Simulation summary

initially clean W(110) after adsorption of 4.7 S atoms per nm², 0.85 nm² supercell
functional: r²SCAN+rVV10
mean Bader charge (added S bonded to 3 W): -0.85 e
mean S-W bond length (added S bonded to 3 W): 2.437 Å

Ge(111), with one H on each top Ge atom, after replacing 0.8 H per nm² by Cl, 1.25 nm² cell
functional: r²SCAN+rVV10
mean Bader charge (added Cl bonded to 1 Ge): -0.58 e
mean Cl-Ge bond length (added Cl bonded to 1 Ge): 2.201 Å